Computed values

[GGA-PBEsol] ZrHf₃CN (Amm2), (0 1 0) surface plane, 3.8 Å slab: average nearest-neighbour interatomic distance = 2.198 Å, slab thickness d between the centres of the outermost atoms = 2.884 Å, separation of the closest pair of atoms = 2.186 Å
[GGA-PBE] ilmenite-type NbLiO₃, (101̄1) surface plane, 13.0 Å slab: average nearest-neighbour interatomic distance = 1.903 Å, slab thickness d between the centres of the outermost atoms = 12.32 Å, separation of the closest pair of atoms = 1.767 Å
[GGA-PBEsol] Pt₃Ti, (111)-oriented film, ≈9 Å thick, Pt → Pd substitution at the outermost Pt sites: average nearest-neighbour interatomic distance = 2.604 Å, vertical distance between the top and bottom atoms = 6.750 Å, shortest interatomic distance between a substituted site and the remainder of the film = 2.599 Å
[GGA-PBEsol] Zn₂SSe (P3m1), (112̄0) surface plane, 3.9 Å slab: average nearest-neighbour interatomic distance = 2.274 Å, slab thickness d between the centres of the outermost atoms = 2.477 Å, separation of the closest pair of atoms = 2.239 Å
[GGA-PBE] TiFeSb4 (I422), (100) surface, 13.3 Å film: average nearest-neighbour interatomic distance = 2.750 Å, slab thickness d between the centres of the outermost atoms = 12.18 Å, separation of the closest pair of atoms = 2.627 Å
[GGA-PBEsol] AuCuIn4 (I422), (100) surface, 13.6 Å film: average nearest-neighbour interatomic distance = 2.748 Å, slab thickness d between the centres of the outermost atoms = 12.28 Å, separation of the closest pair of atoms = 2.654 Å
[GGA-PBEsol] CuAl2-type Sn₂Fe, (1 0 1) surface plane, 6.1 Å slab (remark: not the ground state): average nearest-neighbour interatomic distance = 2.583 Å, slab thickness d between the centres of the outermost atoms = 4.762 Å, separation of the closest pair of atoms = 2.464 Å
[GGA-PBEsol] AlCu₂ScO₄ (C2/m), (0 1 0) surface plane, 4.5 Å slab: average nearest-neighbour interatomic distance = 1.836 Å, slab thickness d between the centres of the outermost atoms = 3.170 Å, separation of the closest pair of atoms = 1.750 Å
[GGA-PBE] In2PSb (R3m), (11-20) surface, 6.7 Å film: average nearest-neighbour interatomic distance = 2.638 Å, slab thickness d between the centres of the outermost atoms = 5.269 Å, separation of the closest pair of atoms = 2.540 Å
[GGA-PBEsol] SnFeMn₂ (Ama2), (1 0 0) surface plane, 4.2 Å slab: average nearest-neighbour interatomic distance = 2.521 Å, slab thickness d between the centres of the outermost atoms = 2.933 Å, separation of the closest pair of atoms = 2.323 Å
[GGA-PBEsol] Ga₂NiPt (P4/mmm), (1 1 0) surface plane, 8.5 Å slab: average nearest-neighbour interatomic distance = 2.498 Å, slab thickness d between the centres of the outermost atoms = 6.694 Å, separation of the closest pair of atoms = 2.405 Å
[PBE+D3(BJ)] SnNbS₄ (C2/m), free-standing 2D crystal, thickness of 2 layers: average nearest-neighbour interatomic distance = 2.476 Å, vertical distance between the top and bottom atoms = 8.601 Å, mean interlayer spacing ⟨d⟩ = 5.640 Å